Simulation summary

NaLiSc2S4 (P3m1), 2 + 2 superlattice by PBEsol => heat of formation -1.8 eV atom⁻¹
WBC (P2/c), 2 + 2 superlattice by HSE06 => density of states within about 0.4 eV of the Fermi energy 0.269 states/eV per atom
TaNi3Al2 (P4/mmm) by PET-OMat-S (machine-learned potential) => heat of formation -0.5 eV atom⁻¹
HfSeTe (P-3m1) by N12-SX => theoretical energy gap 0.3 eV
A15 Cr3Pt (Pm-3n) by optB86b-vdW => density of states within about 0.4 eV of the Fermi energy 1.390 states/eV per atom
chromium monoboride (Cmcm) by PBEsol+DMFT => max. long-lived d moment (PM state) 0.216 Bohr magnetons, largest equal-time local magnetic moment of any d shell 1.873 Bohr magnetons, effective mass enhancement 1.258
Sc6SiGeS4 (Pmmn), 2 + 2 superlattice by PBEsol => heat of formation -1.6 eV atom⁻¹
SrCuP (P-6m2) by PBEsol => density of states within about 0.4 eV of the Fermi energy 0.267 states/eV per atom, shear modulus (VRH average) 48.94 GPa, polycrystalline Young's modulus (Hill) 120.5 GPa, c11 165.6 GPa, c12 48.65 GPa, c13 34.52 GPa